DFT results

| Formula | Symmetry | System | Functional | Remark | Static dielectric constant | experiment |
|---|---|---|---|---|---|---|
| ordered Ge$_{0.5}$Si$_{0.5}$O$_2$ | Cmmm | (100)-plane biaxial strain: +2%, cell clamped out of plane | PBEsol | - | 14.4 | - |
| rock-salt BaS | Fm-3m | in the BaSe lattice | PBEsol | - | 19.3 | unstrained BaS (Fm-3m): static permittivity 11.3 |
| ordered In$_{0.2}$Al$_{0.8}$P | R3m | - | PBEsol | - | 11.1 | - |
| Ca$_2$PCl | P3m1 | - | PBEsol | - | 9.6 | - |
| tetragonal SiS2 | I-42d | - | PBE | - | 7.4 | - |
| TiNF | F-43m | - | PBEsol | - | 126.1 | - |
| Sr$_2$SnTiO$_6$ | I4/m | - | PBEsol | - | 30.8 | - |
| A-La$_2$O$_3$ | - | - | PBEsol | - | 26.2 | static permittivity 30 (hexagonal) |
| Mg$_6$TeSO$_{12}$ | R-3 | - | PBEsol | - | 9.8 | - |
| BaCdPF | P4/nmm | +4.5% biaxial strain in the (001) plane, other dimensions held | LDA | doubtful | 24.9 | - |
| ordered Sn$_{0.25}$Si$_{0.75}$C | P-43m | under uniaxial strain of +0.8% in the [111] direction | r2SCAN | - | 11.0 | - |
| KAsO$_2$ | Pbcm | (100) biaxial strain, ε = +1% | PBEsol | - | 7.5 | - |
| AlTaO$_4$ | I-4m2 | - | PBE | - | 16.9 | - |
| GaAl$_2$N$_3$ | P3m1 | under uniaxial strain of +1% in the [0001] direction | PBEsol | - | 9.1 | - |
| ZrO2 | P42/nmc | +3.6% uniaxial strain along [110] | PBEsol | - | 101.0 | unstrained ZrO2 (tetragonal, P42/nmc): static permittivity 26 (ceramic, 298 K, at 100 kHz) |
| NaLiTa$_2$O$_6$ | R3 | - | PBE | - | 49.8 | - |
| zinc-blende BP | - | (001) biaxial strain, ε = +1.6% | PBE | - | 9.3 | unstrained BP (cubic, F-43m): static permittivity 11 (298 K) |
| ordered Mg$_{0.5}$Zn$_{0.5}$O | R3m | (10-10) biaxial strain, ε = +2% | PBE | - | 8.2 | - |
| zinc-blende MgTe | - | - | PBEsol | - | 7.9 | MgTe (β, wurtzite, P63mc): static permittivity 6.1 |
| rutile (TiO$_2$) | - | - | PBEsol | doubtful | 440.1 | static permittivity 104 (rutile, ceramic, microwave frequency) |
| cubic GaN | - | - | PBEsol | - | 10.5 | static permittivity 9.3 (zincblende) |
| rock-salt CsI | - | (111) biaxial strain, ε = +3% | PBEsol | - | 5.8 | unstrained CsI (Pm-3m): static permittivity 6.31 (298 K, at 1.6 kHz) |
| zinc-blende SiGe | F-43m | - | r2SCAN | - | 13.0 | - |
| AlBN$_2$ | P3m1 | (0001) biaxial strain, ε = -3.6% | PBE | - | 9.5 | - |
| Li$_2$PtF$_6$ | P4$_2$/mnm | (001)-plane biaxial strain: +3%, cell clamped out of plane | PBEsol | - | 7.1 | - |
| ordered MgSe$_{0.25}$Te$_{0.75}$ | Pm | - | PBEsol | - | 8.0 | - |
| scheelite-type ThGeO$_4$ | - | (001)-plane biaxial strain: +1.5%, cell clamped out of plane | r2SCAN | - | 20.3 | - |
| Li$_4$PCl | R-3m | (0001) biaxial strain, ε = -1.5% | PBEsol | doubtful | 19.8 | - |
| TiSiO$_4$ | Cmmm | under uniaxial strain of +4.5% in the [001] direction | PBEsol | doubtful | 124.5 | Ti0.5Si0.5O2 (alloy): static permittivity 23 (sol-gel film calcined at 600 C, 0.5 kHz to 13 MHz, approximate) |
| BaCuSF | P4/nmm | in the BaCuSeF lattice | PBEsol | - | 19.8 | - |
| Th$_2$N$_2$S | I4/mmm | - | PBEsol | - | 80.5 | - |
| rock-salt CsF | Fm-3m | - | r2SCAN | - | 8.4 | static permittivity 8.08 (290 K) |